Calculated properties

formula & symmetry & functional & remark & mixing enthalpy with respect to Cm PbGe$_{3}$SSe$_{3}$ and Cm PbGe$_{3}$STe$_{3}$ [meV atom⁻¹] \\
\hline
PbGe$_{3}$STe$_{2}$Se & Cm, monoclinic & WC & doubtful: the cell and its end members may not have kept one structure & 4.856 \\